compound	symmetry	case	method	remark	result
(Ga, Ta) co-doped monoclinic ZrO2 (P21/c) with 12.5% Ga and 12.5% Ta on the cation sites	-	cell and ions relaxed to zero stress, single Zr24Ga4Ta4O64 SQS cell	r2SCAN	not checked against measurements	short lattice constant of the pseudocubic cell 5.102 Å; intermediate-length cell edge in the pseudocubic setting 5.121 Å; longest pseudocubic lattice parameter 5.340 Å
hexagonal La2O3	P-3m1	Br on O's site, on the 1a site with 6 La + 6 O neighbours at a mean 2.94 Å	DD-RSH-CAM	a lower state may be missing; a further charge may be stable; this method missed its lab check	max. stable charge state q 1 e
Ir	Fm-3m	free-standing 1.22 nm diameter [111] nanowire, 55 atoms per repeat, 300 K, current along the wire	RPBE on rescaled r2SCAN geometries	not checked against measurements	ballistic Landauer conductance at μ − E_F = -0.2 eV 10.9 G₀; ballistic Landauer conductance at μ − E_F = -0.1 eV 10.6 G₀; ballistic Landauer conductance at μ − E_F = +0.1 eV 7.85 G₀; ballistic Landauer conductance at μ − E_F = +0.2 eV 9.33 G₀
sodium tin sulfide NaSnS2	R-3m	geometry optimized at the r²SCAN level	HSE06	the lattice has imaginary phonons at 295 K in one or more functionals	ballistic conductance per unit area across the (0001) plane 0.249 ×10¹⁵ S/m²; ballistic conductance per unit area across the (10-10) plane 0.410 ×10¹⁵ S/m²; ballistic conductance per unit area across the (11-20) plane 0.414 ×10¹⁵ S/m²; ballistic conductance per unit area across the (10-11) plane 0.404 ×10¹⁵ S/m²
(2×1)-reconstructed Si(100) carrying one F on every dimer atom	-	etch step (*Si)2(*SiF)Si• + Cl2(g) → (*Si)2(*SiF)SiCl + Cl(g) (the dangling bond taking Cl from Cl2), periodic surface cell, 1.18 nm² in area	HSE06-D3(BJ)//r2SCAN+rVV10	not checked against measurements; other bonds change too; without the halogen atom's spin-orbit coupling	ΔE (separated reactants → separated products) -1.56 eV
gas-phase reaction HfCp(NMe2)3 → HfCp(NMe2)2 + NMe2	-	-	a collision-limit estimate on CCSD(T)//PBE0-D3(BJ)	not checked against measurements	common logarithm of an upper bound on the high-pressure-limit rate constant in s⁻¹ at 200 °C -21.9; common logarithm of an upper bound on the high-pressure-limit rate constant in s⁻¹ at 300 °C -14.6; common logarithm of an upper bound on the high-pressure-limit rate constant in s⁻¹ at 400 °C -9.5
β-Si3N4(0001) with 6.0 NH2 and 6.0 NH per nm²	-	band of the antisymmetric C-H stretch of CH3 bonded to O (mixed with the symmetric C-H stretch of CH3 bonded to C; 2 modes per cell) at the reacting site after the step N-H* + Hf(MeCp)2Me(OMe) → N-Hf(MeCp)2(OMe)* + CH4, 1.5 nm² cell	r2SCAN+rVV10	such values missed their lab check in r2SCAN+rVV10; the product may have lower forms	harmonic vibrational frequency of the band's lowest mode 3008 cm^-1; ω_harm (highest mode of the band) 3034 cm^-1; ω_harm for an E-field along the surface normal 3026 cm^-1; harmonic wavenumber for an electric field parallel to the surface 3011 cm^-1
the reaction Co(cyclo[CCHCHCHCH])* → Co* + cyclo[CCHCHCHCH]* on Al/Co-terminated CoAl(110)	-	-	harmonic transition-state theory on optB88-vdW//rev-vdW-DF2	the same calculation in rev-vdW-DF2 missed its lab check on barriers; the program warned about an electronic state; the saddle has no imaginary mode on a rigid slab	300 °C reverse rate constant per site at unit coverages, log10(k/s⁻¹) 11.1